r2SCAN+D4 predicts that Ta3Nb2O11Cl2 in Amm2 has a net magnetization of 0.00 Bohr magnetons per atom.
r²SCAN gives CsBa2Ta2O6(BO3) in P-42_1m a net magnetization of 0.00 Bohr magnetons per atom.
r²SCAN gives Fe2Pd7 in C2/m a net magnetization of 0.99 Bohr magnetons per atom.
r²SCAN predicts that Be5TiN4 in Pmma has a net magnetization of 0.00 Bohr magnetons per atom.
r²SCAN gives Cu24Al7Sb in Pm-3m a net magnetization of 0.00 Bohr magnetons per atom.
r2SCAN+rVV10 predicts that MgRu3Si4 in P-1 has a net magnetization of 0.00 Bohr magnetons per atom.
r²SCAN predicts that Cd6Zn(SH)S6Cl in Pmn2_1 has a net magnetization of 0.00 Bohr magnetons per atom.
r2SCAN+rVV10 gives tetragonal BiOI in P4/nmm a net magnetization of 0.00 Bohr magnetons per atom.
r²SCAN predicts that TiMnCo in Imma has a net magnetization of 1.01 Bohr magnetons per atom.
r²SCAN predicts that Tl4ScIn3S8 in Cc has a net magnetization of 0.00 Bohr magnetons per atom.
HSE gives Al2GeTe in I-42d a net magnetization of 0.00 Bohr magnetons per atom.
r²SCAN gives GdGa in Cmcm a net magnetization of 3.83 Bohr magnetons per atom.
GGA-PBEsol predicts that Hf4Ta2TlB8Bi in Imm2 has a net magnetization of 0.00 Bohr magnetons per atom.
r²SCAN predicts that Ca4Lu2O7 in R-3m has a net magnetization of 0.00 Bohr magnetons per atom.
r²SCAN gives CaYCuAs2 in P6_3mc a net magnetization of 0.00 Bohr magnetons per atom.
r²SCAN gives Ag2ZnSiO4 in Pc a net magnetization of 0.00 Bohr magnetons per atom.
r²SCAN predicts that Hf2Co3Al in R-3m (remark: the magnetic order is undecided) has a net magnetization of 0.00 Bohr magnetons per atom.
r2SCAN+rVV10 gives Mg4N2S in Fd-3m a net magnetization of 0.00 Bohr magnetons per atom.
r²SCAN predicts that DyMgNi4 in F-43m (remark: 4f moments left out; the magnetic order is undecided) has a net magnetization of 0.04 Bohr magnetons per atom.
r2SCAN+rVV10 predicts that Sr2PdC6H3 in P-3c1 has a net magnetization of 0.00 Bohr magnetons per atom.
GGA-PBEsol predicts that NiPdPb3 in Pnma has a net magnetization of 0.00 Bohr magnetons per atom.
r2SCAN+U gives Ti3V2W(PO4)6 in R3 (remark: the magnetic order is undecided) a net magnetization of 0.11 Bohr magnetons per atom.
r²SCAN predicts that Mg3Ni4P4 in Immm has a net magnetization of 0.00 Bohr magnetons per atom.
r2SCAN+rVV10 gives Cu2ZnGeSe4 in I-4 a net magnetization of 0.00 Bohr magnetons per atom.
HSEsol gives Mg6Cd23SnSe30 in P1 a net magnetization of 0.00 Bohr magnetons per atom.
r2SCAN+rVV10 gives Sc2Te3 in R-3 a net magnetization of 0.00 Bohr magnetons per atom.
r²SCAN gives Ca6Y4CoNi15GaSi3 in P-1 (remark: the magnetic order is undecided) a net magnetization of 0.00 Bohr magnetons per atom.
r²SCAN predicts that Ba3ScPt2Zn2O3 in P4/nmm has a net magnetization of 0.00 Bohr magnetons per atom.
r²SCAN gives Sc6Hf4C8Bi in P2/m a net magnetization of 0.00 Bohr magnetons per atom.
r²SCAN predicts that CaCu5V2O12 in P2 (remark: the magnetic order is undecided) has a net magnetization of 0.00 Bohr magnetons per atom.
r2SCAN+rVV10 predicts that Cs6HfTeF8 in Fm-3m has a net magnetization of 0.00 Bohr magnetons per atom.
HSE predicts that Gd2TiO5 in Pnma (remark: the magnetic order is undecided) has a net magnetization of 0.00 Bohr magnetons per atom.